Relaxed structures from a DFT study of an ordered monolayer of the phosphonic acid C12H27O3P (R-PO(OH)2 → RPO3* + H2, R = dodecyl) on bare Al(111)

They can include metastable forms, forms that only their symmetry keeps from distorting, and reference structures, such as a clean host or a free molecule. Many lattices were held, and may come from another functional. Learned potentials proposed many of the starting structures, and made any amorphous part.

A slab (12 Al, 12 C, 25 H, 3 O and 1 P atoms), relaxed in rev-vdW-DF2 with the first 6 atoms held:
53
Lattice="-4.2304 -2.4424 0 0 -4.8848 0 0 0 42" pbc="T T F"
Al -2.82 -3.257 1
Al 0 -3.257 1
Al -1.41 -0.814 1
Al -1.41 -4.071 3.303
Al -2.82 -1.628 3.303
Al 0 -1.628 3.303
Al -2.83 -4.887 5.693
Al -0.011 -4.868 5.704
Al -1.402 -2.437 5.659
Al -2.806 -3.247 7.866
Al -1.424 -0.83 7.951
Al -0.83 -5.292 10.427
O -0.374 -3.625 10.871
O -3.715 -3.748 11.217
O -2.168 -5.701 11.592
P -3.626 -5.212 11.689
C -4.127 -5.23 13.421
H -0.862 -2.248 13.432
H -0.733 -4.781 13.481
H -3.401 -4.603 13.971
C -0.056 -4.154 14.087
H -3.313 -2.238 14.111
C -0.62 -4.013 15.503
H -1.559 -3.426 15.454
H -1.59 -1.058 15.57
H -4.156 -5.856 16.123
C -0.908 -5.34 16.199
H -4.203 -3.486 16.281
H -2.451 -4.562 17.498
C -1.523 -5.162 17.587
H -2.523 -2.195 17.659
H -0.84 -4.563 18.219
C -1.845 -1.591 18.294
H -0.918 -2.189 18.397
H -3.406 -5.682 19.564
C -2.478 -6.279 19.67
H -3.481 -3.309 19.766
H -1.802 -5.67 20.301
C -2.801 -2.699 20.392
H -1.874 -3.296 20.5
H -0.129 -4.336 21.66
C -3.43 -2.487 21.769
H -0.193 -1.963 21.892
H -2.752 -1.868 22.388
C -3.743 -3.785 22.508
H -2.813 -4.376 22.615
H -1.074 -5.433 23.773
C -0.135 -1.122 23.887
H -1.094 -3.072 24.059
H -3.694 -2.927 24.49
C -0.415 -2.422 24.635
H -3.715 -5.43 24.806
H -0.879 -2.237 25.617

A slab (28 Al, 24 C, 50 H, 6 O and 2 P atoms), relaxed in rev-vdW-DF2 with the first 14 atoms held:
110
Lattice="-9.8709 -2.4424 0 0 -4.8848 0 0 0 42" pbc="T T F"
Al -7.051 -5.699 1
Al -4.23 -5.699 1
Al -8.461 -3.257 1
Al -5.641 -3.257 1
Al -2.82 -3.257 1
Al 0 -3.257 1
Al -1.41 -0.814 1
Al -8.461 -6.513 3.303
Al -7.051 -4.071 3.303
Al -4.23 -4.071 3.303
Al -1.41 -4.071 3.303
Al -5.641 -1.628 3.303
Al -2.82 -1.628 3.303
Al 0 -1.628 3.303
Al -5.673 -4.877 5.606
Al -2.864 -4.877 5.56
Al -1.404 -2.489 5.569
Al -9.815 -2.436 5.582
Al -7.046 -2.438 5.628
Al -4.243 -2.449 5.718
Al -8.466 -4.884 5.766
Al -1.402 -0.824 7.728
Al -4.241 -5.632 7.932
Al -2.751 -3.311 8.015
Al -7.045 -5.725 8.122
Al -5.71 -3.287 8.062
Al -8.497 -3.2 8.103
Al -0.077 -3.306 8.158
O -4.165 -5.842 9.753
O -8.54 -3.413 9.948
O -2.908 -3.153 9.851
O -5.45 -3.141 9.908
O -9.788 -5.606 10.007
O -7.237 -5.593 9.974
P -4.168 -2.392 10.344
P -8.509 -4.868 10.489
H -2.781 -5.346 11.768
C -4.059 -2.179 12.113
C -8.49 -4.795 12.288
H -7.242 -3.029 12.286
H -1.913 -1.912 12.272
H -4.99 -1.671 12.418
C -2.83 -1.323 12.458
H -6.365 -4.517 12.628
H -9.451 -4.331 12.576
H -4.035 -3.166 12.606
H -8.5 -5.831 12.672
C -7.31 -3.982 12.843
H -1.691 -3.928 13.5
C -2.864 -0.817 13.896
H -3.82 -5.167 14.068
H -0.745 -0.414 14.083
C -1.705 -4.765 14.225
C -7.432 -3.697 14.345
H -6.231 -1.906 14.263
H -8.394 -3.183 14.539
H -2.868 -1.668 14.603
H -5.325 -3.352 14.717
H -7.478 -4.649 14.911
C -6.288 -2.828 14.875
H -0.617 -2.424 15.306
C -1.778 -4.22 15.649
H -2.744 -3.693 15.787
H -9.539 -6.245 15.871
C -0.634 -3.278 16.011
H -5.222 -5.511 16.126
C -6.404 -2.425 16.346
H -1.797 -5.064 16.365
H -7.369 -1.905 16.511
H -4.294 -2.038 16.639
C -5.258 -1.512 16.791
H -6.435 -3.329 16.985
H -9.427 -3.409 17.156
C -0.731 -2.762 17.444
H -1.697 -2.235 17.576
H -8.495 -4.801 17.714
C -9.461 -4.275 17.846
H -4.16 -4.138 17.962
H -0.765 -3.623 18.141
C -5.349 -5.927 18.243
H -6.31 -5.397 18.399
H -3.235 -5.542 18.504
C -4.196 -5.007 18.649
H -5.378 -1.92 18.917
H -8.406 -6.863 19.04
C -9.58 -3.78 19.286
H -0.677 -0.812 19.409
H -7.476 -3.375 19.586
C -8.445 -2.854 19.717
H -3.098 -2.718 19.804
H -9.625 -4.651 19.968
C -4.282 -4.51 20.092
H -5.242 -3.975 20.238
H -2.168 -4.118 20.343
C -3.129 -3.588 20.49
H -4.315 -5.376 20.78
H -7.365 -5.454 20.921
C -8.571 -2.373 21.163
H -9.539 -6.736 21.285
H -6.458 -1.973 21.522
C -7.427 -6.335 21.582
H -2.018 -1.291 21.654
H -8.612 -3.248 21.837
C -3.217 -3.093 21.935
H -4.18 -2.567 22.079
H -1.095 -2.688 22.245
C -2.064 -2.167 22.321
H -7.549 -5.973 22.615
H -3.242 -3.963 22.616
H -2.165 -1.8 23.355

A slab (28 Al, 24 C, 50 H, 6 O and 2 P atoms), relaxed in rev-vdW-DF2 with the first 14 atoms held:
110
Lattice="-5.6405 -4.8848 0 1.4101 -7.3272 0 0 0 42" pbc="T T F"
Al -4.23 -10.584 1
Al -2.82 -8.141 1
Al 0 -8.141 1
Al -4.23 -5.699 1
Al -1.41 -5.699 1
Al -2.82 -3.257 1
Al 0 -3.257 1
Al -4.23 -8.956 3.303
Al -1.41 -8.956 3.303
Al -2.82 -6.513 3.303
Al 0 -6.513 3.303
Al -4.23 -4.071 3.303
Al -1.41 -4.071 3.303
Al 0 -1.628 3.303
Al -1.423 -7.394 5.583
Al -2.838 -4.87 5.571
Al 0.035 -4.89 5.592
Al -4.236 -7.36 5.685
Al -1.4 -2.462 5.712
Al -0.03 -0.035 5.681
Al -2.811 -9.8 5.774
Al -1.415 -5.718 7.795
Al -4.173 -5.682 7.911
Al -4.301 -10.632 8.077
Al -2.816 -8.091 8.119
Al -0.089 -8.105 8.137
Al -0.031 -3.375 8.115
Al -2.764 -3.325 8.156
O -4.321 -5.827 9.717
O -4.143 -10.486 9.918
O -2.788 -8.332 9.964
O 0.206 -8.188 9.981
O -3.016 -3.243 10
O -0.01 -3.088 9.954
P 0.092 -1.604 10.396
P -2.868 -9.799 10.472
H -3.399 -5.214 11.927
H -3.134 -6.936 11.975
C -5.222 -6.364 12.163
C -2.954 -9.808 12.273
C -3.728 -6.133 12.442
H -3.308 -10.81 12.571
H -3.748 -9.093 12.555
H -1.263 -8.492 12.57
H -2.276 -2.882 12.586
H 0.056 -2.405 12.643
H -0.195 -0.649 12.556
C -1.614 -9.474 12.936
H -1.318 -6.533 13.712
H -1.654 -4.804 13.682
C -3.413 -6.037 13.931
C -1.934 -5.747 14.19
H -3.704 -6.977 14.442
H -4.032 -5.244 14.398
C -1.65 -9.474 14.47
H 0.113 -8.245 14.655
H -0.975 -2.649 14.677
H -2.368 -8.712 14.831
H -3.441 -3.12 14.835
C -1.672 -1.879 15.057
H 0.51 -6.161 15.489
H 0.183 -4.425 15.47
C -1.591 -5.656 15.674
C -0.115 -5.374 15.957
H -2.21 -4.867 16.146
H -1.884 -6.6 16.175
H -5.106 -7.235 16.595
H -5.425 -5.503 16.576
C -1.565 -1.842 16.583
H -0.827 -8.391 16.992
H -1.916 -2.801 17.01
C -0.124 -1.572 17.026
H -3.347 -10.693 17.347
H -3.671 -8.957 17.331
C 0.187 -5.302 17.453
C -3.99 -9.91 17.796
H -0.123 -6.252 17.931
H -0.447 -4.519 17.913
H -3.438 -6.911 18.434
H -3.756 -5.177 18.414
C 0.104 -1.514 18.537
C -4.072 -6.125 18.89
H -0.219 -2.465 19
H -0.538 -0.73 18.982
C -3.755 -9.853 19.306
H -1.968 -8.629 19.264
H -3.06 -3.037 19.284
C -2.308 -9.583 19.713
H -4.408 -9.072 19.743
H -4.088 -10.806 19.759
H -1.682 -6.568 20.229
H -1.999 -4.834 20.211
C -3.779 -6.054 20.39
C -2.304 -5.781 20.698
H -4.087 -7.002 20.872
H -4.405 -5.267 20.852
C -2.114 -9.529 21.229
H -0.313 -8.3 21.235
H -1.405 -2.717 21.259
C -2.078 -1.933 21.642
H -2.457 -10.482 21.672
H -2.774 -8.749 21.651
H 0.138 -6.217 22.05
H -0.185 -4.472 22.031
C -1.982 -5.706 22.192
C -0.505 -5.429 22.475
H -2.28 -6.655 22.676
H -2.603 -4.92 22.659
H -1.964 -1.897 22.737
H -0.302 -5.38 23.556

A slab (28 Al, 24 C, 50 H, 6 O and 2 P atoms), relaxed in rev-vdW-DF2 with the first 14 atoms held:
110
Lattice="-9.8709 -2.4424 0 0 -4.8848 0 0 0 42" pbc="T T F"
Al -7.051 -5.699 1
Al -4.23 -5.699 1
Al -8.461 -3.257 1
Al -5.641 -3.257 1
Al -2.82 -3.257 1
Al 0 -3.257 1
Al -1.41 -0.814 1
Al -8.461 -6.513 3.303
Al -7.051 -4.071 3.303
Al -4.23 -4.071 3.303
Al -1.41 -4.071 3.303
Al -5.641 -1.628 3.303
Al -2.82 -1.628 3.303
Al 0 -1.628 3.303
Al -5.651 -4.916 5.561
Al -2.807 -4.895 5.637
Al -7.112 -2.427 5.61
Al -4.19 -2.422 5.602
Al -1.398 -2.432 5.65
Al -9.869 -7.321 5.657
Al -8.475 -4.889 5.676
Al -5.671 -3.249 7.747
Al -2.842 -3.312 7.939
Al -4.318 -5.666 8.007
Al -7.004 -5.671 8.144
Al -8.44 -3.304 8.102
Al -0.032 -3.235 8.116
Al -1.363 -0.789 8.069
O -4.165 -5.8 9.849
O -2.912 -3.114 9.76
O -1.624 -0.931 9.912
O -9.713 -5.807 9.969
O -7.162 -5.791 9.994
O -8.409 -3.102 9.95
P -2.908 -1.677 10.347
P -8.439 -6.528 10.482
H -4.261 -3.628 11.79
C -3.008 -1.888 12.117
C -8.45 -6.592 12.282
H -9.682 -3.483 12.297
H -5.148 -2.187 12.29
H -2.067 -2.382 12.418
C -4.221 -2.761 12.474
H -0.701 -4.445 12.635
H -7.484 -2.16 12.57
H -3.042 -0.901 12.609
H -8.448 -5.553 12.658
C -9.62 -2.526 12.847
H -5.335 -5.043 13.556
C -4.17 -3.255 13.916
H -3.209 -3.782 14.083
H -6.285 -3.669 14.127
C -5.32 -4.195 14.268
H -0.777 -2.177 14.281
C -9.486 -2.803 14.351
H -8.512 -3.295 14.542
H -4.163 -2.396 14.615
H -1.713 -0.75 14.733
H -9.457 -6.733 14.913
C -0.737 -1.251 14.888
H -6.383 -1.641 15.395
C -5.228 -4.718 15.699
H -4.257 -5.235 15.837
H -7.333 -5.147 15.958
C -6.361 -5.663 16.089
H -1.748 -3.468 16.157
H -5.209 -3.861 16.401
C -0.606 -1.643 16.362
H -9.499 -4.582 16.525
H -2.706 -2.077 16.669
C -1.729 -2.579 16.818
H -0.594 -0.735 16.996
H -7.398 -3.091 17.274
C -6.24 -6.162 17.527
H -5.265 -1.789 17.655
H -8.339 -6.59 17.831
H -2.764 -4.86 18.005
C -7.365 -2.218 17.954
H -6.211 -5.293 18.213
C -1.62 -3.04 18.272
H -0.646 -3.544 18.427
H -3.724 -3.478 18.542
C -2.75 -3.986 18.687
H -1.612 -2.159 18.942
H -8.385 -4.509 19.192
C -7.218 -2.695 19.398
H -6.242 -3.209 19.512
H -9.312 -3.113 19.747
C -8.337 -3.626 19.86
H -3.809 -1.398 19.872
C -2.645 -4.473 20.133
H -7.171 -1.816 20.069
H -1.677 -4.993 20.276
H -4.753 -4.889 20.402
C -3.784 -5.406 20.548
H -2.62 -3.601 20.814
H -9.371 -5.911 21.124
C -8.174 -4.093 21.307
H -7.201 -4.608 21.411
H -0.404 -2.061 21.721
C -9.301 -5.018 21.767
H -4.897 -2.795 21.757
H -8.121 -3.211 21.972
C -3.68 -0.998 21.997
H -2.718 -1.527 22.136
H -5.8 -6.269 22.347
C -4.833 -1.911 22.413
H -3.641 -5.004 22.667
H -9.152 -5.359 22.804
H -4.718 -2.267 23.449

A slab (16 Al, 12 C, 25 H, 3 O and 1 P atoms), relaxed in rev-vdW-DF2 with the first 8 atoms held:
57
Lattice="-5.6405 0 0 0 -4.8848 0 0 0 42" pbc="T T F"
Al -2.82 -3.257 1
Al 0 -3.257 1
Al -4.23 -0.814 1
Al -1.41 -0.814 1
Al -4.23 -4.071 3.303
Al -1.41 -4.071 3.303
Al -2.82 -1.628 3.303
Al 0 -1.628 3.303
Al -4.204 -2.423 5.628
Al -1.443 -2.414 5.624
Al 0 -0.027 5.618
Al -2.813 -4.874 5.843
Al -0.024 -3.25 7.797
Al -2.829 -3.175 8.052
Al -4.308 -0.842 8.103
Al -1.355 -0.838 8.216
O -2.863 -3.383 9.88
O -4.142 -0.689 9.943
O -1.594 -0.676 10.067
P -2.894 -4.818 10.474
H -4.365 -2.918 11.847
C -3.073 -4.615 12.246
H -5.231 -4.391 12.284
C -4.34 -3.785 12.533
H -2.167 -4.091 12.599
H -3.1 -0.722 12.731
H -5.595 -1.535 13.464
C -4.423 -3.279 13.973
H -0.919 -2.922 13.97
H -3.497 -2.72 14.215
C -5.629 -2.365 14.196
H -4.456 -4.129 14.682
H -1.205 -0.026 15.096
C -0.075 -1.8 15.613
H -2.203 -1.399 15.583
H -4.778 -1.258 15.848
C -1.264 -0.861 15.821
H -0.13 -2.632 16.342
H -2.489 -3.411 16.735
H -3.479 -4.789 17.224
C -1.351 -0.299 17.239
H -0.413 -4.644 17.474
C -2.54 -4.249 17.457
H -1.403 -1.136 17.963
H -3.766 -1.92 18.391
C -2.619 -3.692 18.879
H -4.748 -3.305 18.875
H -1.681 -3.149 19.11
C -3.81 -2.763 19.108
H -2.664 -4.532 19.599
H -5.09 -0.457 20.041
C -3.89 -2.213 20.533
H -0.398 -1.851 20.602
H -2.958 -1.664 20.762
C -5.096 -1.3 20.752
H -3.928 -3.058 21.246
H -5.113 -0.881 21.77

A slab (16 Al, 12 C, 25 H, 3 O and 1 P atoms), relaxed in rev-vdW-DF2 with the first 8 atoms held:
57
Lattice="2.8203 4.8848 0 -2.8203 4.8848 0 0 0 42" pbc="T T F"
Al 0 1.628 1
Al -1.41 4.071 1
Al 1.41 4.071 1
Al 0 6.513 1
Al 0 3.257 3.303
Al -1.41 5.699 3.303
Al 1.41 5.699 3.303
Al 0 8.141 3.303
Al -1.387 2.458 5.621
Al 1.386 2.457 5.62
Al 0 4.858 5.62
Al 2.813 4.896 5.879
Al 0.002 6.493 7.805
Al -1.35 4.009 8.138
Al 1.347 4.022 8.191
Al 0.011 1.68 8.275
O -1.554 4.081 9.968
O 1.548 4.128 10.031
O 0.038 1.41 10.123
P 0.023 9.689 10.553
H 0.233 7.35 11.924
C 0.118 9.487 12.329
H -1.676 4.901 12.606
C -0.151 8.019 12.717
H 1.577 2.964 12.754
H 2.243 5.3 12.823
H 0.289 5.514 13.655
H -1.212 2.826 13.922
C 0.509 7.633 14.041
C 0.146 6.22 14.498
H -0.934 6.176 14.742
H 0.237 8.358 14.832
H 0.701 3.622 15.34
H 2.041 5.763 15.43
C 0.965 5.742 15.696
C 0.592 4.34 16.178
H -0.482 4.319 16.454
H 0.85 6.46 16.531
H -1.674 6.63 17.041
H -0.317 8.765 17.083
C 1.431 3.868 17.365
C 1.057 2.475 17.87
H -0.013 2.466 18.162
H 1.333 4.597 18.193
H -1.212 4.773 18.752
H 0.157 6.897 18.754
C -0.911 6.896 19.051
C -1.29 5.511 19.574
H -2.355 5.512 19.878
H -0.993 7.634 19.873
H 0.633 5.048 20.448
H -0.738 2.905 20.466
C -0.432 5.048 20.752
C -0.822 3.661 21.264
H -1.866 3.65 21.618
H -0.512 5.785 21.572
H -0.181 3.339 22.1

A slab (16 Al, 12 C, 25 H, 3 O and 1 P atoms), relaxed in rev-vdW-DF2 with the first 8 atoms held:
57
Lattice="-5.6405 0 0 0 -4.8848 0 0 0 42" pbc="T T F"
Al -2.82 -3.257 1
Al 0 -3.257 1
Al -4.23 -0.814 1
Al -1.41 -0.814 1
Al -4.23 -4.071 3.303
Al -1.41 -4.071 3.303
Al -2.82 -1.628 3.303
Al 0 -1.628 3.303
Al -2.815 -0.016 5.617
Al -0.002 -4.877 5.726
Al -4.262 -2.41 5.666
Al -1.373 -2.403 5.667
Al -2.809 -3.246 7.817
Al -5.639 -3.282 8.052
Al -4.173 -0.78 8.092
Al -1.47 -0.781 8.178
O -5.606 -3.101 9.888
O -4.343 -0.899 9.935
O -1.252 -0.924 10.032
P -5.593 -1.655 10.461
H -3.833 -3.233 11.807
C -5.447 -1.834 12.237
C -4.097 -2.491 12.585
H -0.652 -2.473 12.551
H -3.305 -1.721 12.553
H -5.57 -0.85 12.72
H -2.369 -4.383 13.457
H -4.869 -4.003 13.92
C -4.111 -3.196 13.941
C -2.751 -3.789 14.311
H -2.025 -2.967 14.465
H -4.439 -2.497 14.734
H -0.97 -0.866 15.134
H -3.484 -0.631 15.385
C -2.795 -4.668 15.561
C -1.427 -0.317 15.982
H -0.748 -4.351 16.192
H -3.235 -4.094 16.4
H -5.269 -2.274 16.832
H -2.143 -2.098 16.981
C -1.489 -1.233 17.204
C -0.12 -1.733 17.665
H -5.108 -0.867 17.888
H -1.98 -0.694 18.038
H -3.961 -3.678 18.53
H -0.836 -3.518 18.658
C -0.19 -2.648 18.887
C -4.462 -3.139 19.358
H -3.816 -2.268 19.583
H -0.692 -2.113 19.717
H -2.626 -0.188 20.258
H -5.161 -0.042 20.353
C -4.528 -4.05 20.584
C -3.15 -4.516 21.053
H -2.513 -3.658 21.326
H -5.039 -3.515 21.406
H -3.219 -0.29 21.932
